Computed values

At the ωB97M-V//ωB97X-D3(BJ) level, the gas-phase dissociative ionization e⁻ + RhCp(C2H4) → RhCp⁺ + C2H4 + 2 e⁻ (remark: not checked against measurements) shows a 0 K thermochemical threshold energy of 8.22 eV. At the CCSD(T)//ωB97X-D3(BJ) level, the gas-phase ion-pair formation e⁻ + Al(acac) → Al⁺ + acac⁻ + e⁻ (acac: acetylacetonato) (remark: not checked against measurements) shows a 0 K thermochemical threshold energy of 8.37 eV. At the CCSD(T)//ωB97X-D3(BJ) level, dissociative electron attachment to gas-phase CF2CFCF2 yielding F⁻ and CF2CFCF (parent molecule: pentafluoroallyl radical) (remark: not checked against measurements) shows a 0 K thermochemical threshold energy of 0.93 eV. At the ωB97M-V//ωB97X-D3(BJ) level, the gas-phase dissociative electron attachment e⁻ + GaMe3(NHMe2) → GaMe2(NHMe2) + CH3⁻ (remark: not checked against measurements) shows a 0 K thermochemical threshold energy of 3.33 eV. According to r2SCAN-D4//ωB97X-D3(BJ), the gas-phase ion-pair formation e⁻ + TiMeF → TiF⁺ + CH3⁻ + e⁻ (remark: not checked against measurements) has a 0 K thermochemical threshold energy of 9.87 eV. At the PBE0-D3(BJ)//ωB97X-D3(BJ) level, the gas-phase dissociative ionization e⁻ + Mo(EtCp)H2 → MoH2 + EtCp⁺ + 2 e⁻ (remark: not checked against measurements; a ground state's spin is unsure) shows a 0 K thermochemical threshold energy of 11.17 eV. According to PBE0-D3(BJ)//ωB97X-D3(BJ), the gas-phase dissociative electron attachment e⁻ + ZnMe(StBu) → Zn(StBu)⁻ + CH3 (remark: not checked against measurements) has a 0 K thermochemical threshold energy of 1.42 eV. At the PBE0-D3(BJ)//ωB97X-D3(BJ) level, the gas-phase ion-pair formation e⁻ + LaMe3 → LaMe2⁺ + CH3⁻ + e⁻ (remark: not checked against measurements) shows a 0 K thermochemical threshold energy of 7.92 eV. At the r2SCAN-D4//ωB97X-D3(BJ) level, F⁺ fragment ion production via e⁻ + C2F3Br → CFBrCF + F⁺ + 2e⁻ in the gas phase (parent molecule: bromotrifluoroethylene) shows a 0 K thermochemical threshold energy of 22.79 eV. According to ωB97M-V//ωB97X-D3(BJ), the gas-phase ion-pair dissociation e⁻ + SiHCl2I → SiCl2I⁺ + H⁻ + e⁻ (remark: not checked against measurements) has a 0 K thermochemical threshold energy of 10.56 eV. At the r2SCAN-D4//ωB97X-D3(BJ) level, the gas-phase dissociative electron attachment e⁻ + Ta(vinyl)Cl4 → TaCl4⁻ + C2H3 (remark: not checked against measurements; a ground state's spin is unsure) shows a 0 K thermochemical threshold energy of 0.94 eV. According to PBE0-D3(BJ)//ωB97X-D3(BJ), the gas-phase dissociative ionization e⁻ + RuO2Br2 → RuOBr2 + O⁺ + 2 e⁻ (remark: not checked against measurements; a ground state's spin is unsure) has a 0 K thermochemical threshold energy of 17.56 eV. According to ωB97M-V//ωB97X-D3(BJ), the gas-phase dissociative ionization e⁻ + InH(NEtMe) → In(NEtMe)⁺ + H + 2 e⁻ (remark: not checked against measurements) has a 0 K thermochemical threshold energy of 7.90 eV. At the CCSD(T)//ωB97X-D3(BJ) level, the gas-phase dissociative ionization e⁻ + Si(O)Me2 → Si(O)Me + CH3⁺ + 2 e⁻ (remark: not checked against measurements) shows a 0 K thermochemical threshold energy of 13.42 eV. At the B2GP-PLYP-D3(BJ)//ωB97X-D3(BJ) level, Cl⁺ fragment ion production via e⁻ + CoCl(NH2) → Co(NH2) + Cl⁺ + 2e⁻ in the gas phase (remark: not checked against measurements; an electronic state is unsure) shows a 0 K thermochemical threshold energy of 17.58 eV. At the ωB97M-V//ωB97X-D3(BJ) level, the gas-phase DI channel e⁻ + CHCl2I → 2e⁻ + CCl2I⁺ + H shows a 0 K thermochemical threshold energy of 11.70 eV. According to CCSD(T)//ωB97X-D3(BJ), the gas-phase dissociative ionization e⁻ + PCl2(NHMe) → PCl(NHMe) + Cl⁺ + 2 e⁻ (remark: not checked against measurements) has a 0 K thermochemical threshold energy of 16.39 eV. At the ωB97M-V//ωB97X-D3(BJ) level, the gas-phase dissociative ionization e⁻ + BMe(PH3) → BMe + PH3⁺ + 2 e⁻ (remark: not checked against measurements; a ground state's spin is unsure) shows a 0 K thermochemical threshold energy of 9.84 eV. At the PBE0-D3(BJ)//ωB97X-D3(BJ) level, the gas-phase dissociative ionization e⁻ + Ti(vinyl)Cl3 → TiCl3⁺ + C2H3 + 2 e⁻ (remark: not checked against measurements) shows a 0 K thermochemical threshold energy of 11.45 eV. At the CCSD(T)//ωB97X-D3(BJ) level, the gas-phase electron-impact dissociative ionization e + In(SiH3)2 → In(SiH3)⁺ + SiH3 + 2e (remark: not checked against measurements) shows a 0 K thermochemical threshold energy of 8.37 eV. According to ωB97M-V//ωB97X-D3(BJ), Br atom elimination from NFBr upon gas-phase electron capture to leave the NF⁻ anion (remark: not checked against measurements) has a 0 K thermochemical threshold energy of 1.16 eV. At the ωB97M-V//ωB97X-D3(BJ) level, dissociative electron ionisation of isolated SeH(SiH3) (products: SeH, SiH3⁺, 2 e⁻) (remark: not checked against measurements) shows a 0 K thermochemical threshold energy of 11.18 eV. At the r2SCAN-D4//ωB97X-D3(BJ) level, the gas-phase ion-pair formation e⁻ + W(SiMe3)F5 → WF5⁻ + SiMe3⁺ + e⁻ (remark: not checked against measurements) shows a 0 K thermochemical threshold energy of 6.20 eV. According to r2SCAN-D4//ωB97X-D3(BJ), the gas-phase dissociative electron attachment e⁻ + GeF2I2 → GeFI2⁻ + F (remark: not checked against measurements) has a 0 K thermochemical threshold energy of 1.19 eV. At the CCSD(T)//ωB97X-D3(BJ) level, H⁺ fragment ion production via e⁻ + CHClI → CClI + H⁺ + 2e⁻ in the gas phase (remark: not checked against measurements) shows a 0 K thermochemical threshold energy of 17.31 eV. At the r2SCAN-D4//ωB97X-D3(BJ) level, the gas-phase dissociative electron attachment e⁻ + MoF5(NHMe) → MoF4(NHMe) + F⁻ (remark: not checked against measurements) shows a 0 K thermochemical threshold energy of 0.43 eV. At the B2GP-PLYP-D3(BJ)//ωB97X-D3(BJ) level, the gas-phase DI channel e⁻ + HfHCl3 → 2e⁻ + HfCl3⁺ + H (remark: not checked against measurements) shows a 0 K thermochemical threshold energy of 10.94 eV. According to CCSD(T)//ωB97X-D3(BJ), the gas-phase dissociative ionization e⁻ + InHEt → InH⁺ + C2H5 + 2 e⁻ (remark: not checked against measurements) has a 0 K thermochemical threshold energy of 8.91 eV. At the ωB97M-V//ωB97X-D3(BJ) level, the gas-phase dissociative ionization e⁻ + MoOCl(NEtMe) → MoOCl⁺ + NEtMe + 2 e⁻ (remark: not checked against measurements; a ground state's spin is unsure) shows a 0 K thermochemical threshold energy of 11.59 eV. According to r2SCAN-D4//ωB97X-D3(BJ), the gas-phase dissociative ionization e⁻ + IrCp(SMe2) → IrCp⁺ + Me2S + 2 e⁻ (remark: not checked against measurements; a ground state's spin is unsure) has a 0 K thermochemical threshold energy of 8.87 eV. According to ωB97M-V//ωB97X-D3(BJ), dissociative electron attachment to gas-phase SiClI yielding I⁻ and SiCl (remark: not checked against measurements) has a 0 K thermochemical threshold energy of -0.01 eV. According to ωB97M-V//ωB97X-D3(BJ), the gas-phase ion-pair formation e⁻ + AlH2(NEtMe2) → AlH(NEtMe2)⁺ + H⁻ + e⁻ (remark: not checked against measurements) has a 0 K thermochemical threshold energy of 7.75 eV.